DFT results

At the GGA-PBEsol level, the band of the wag of GeH2 bonded to two Si (mixed with the twist of GeH2 bonded to two Si; one mode per cell) at the reacting site before the step Cl* + H* → HCl(g) (with both atoms from the first of two neighbouring top atoms that aren't dimerised (SiH-Cl and GeH-H); each site atom also has an outer H) on H/Si(001)-(2×1) (fully covered apart from the reacting sites) (cell area 2.4 nm²) (remark: not checked against measurements; rough, from few k-points) shows a per-cell infrared absorption intensity summed over x and y in the surface plane of 420 km/mol.

According to GGA-PBEsol, the band of the symmetric C-H stretch of CH3 bonded to C (mixed with the symmetric C-H stretch of CH2 bonded to two C; one mode per cell) at the reacting site after the step O-H* + Si(nPr)Cl3 → O-Si(nPr)Cl2* + HCl on α-cristobalite SiO2(101) surface with 4.9 single silanol groups per nm² (cell area 1.6 nm²) (remark: not checked against measurements; the product may have lower forms) has a surface-normal component of the infrared intensity per cell of 0.4 km/mol.